r2SCAN predicts that TaVSi (space group P-62m) has a shear modulus of 126 GPa, a Young's modulus of 315 GPa, a negative ratio of transverse to axial strain of 0.25, a calculated density of 9.81 g/cc, a bulk modulus of 207 GPa and a universal anisotropy index A^U of 0.25.

r2SCAN predicts that TiW (space group Pmmn) has a shear modulus of 71.4 GPa, a Young's modulus of 191 GPa, a negative ratio of transverse to axial strain of 0.34, a calculated density of 11.9 g/cc, a bulk modulus of 193 GPa and a universal anisotropy index A^U of 0.15.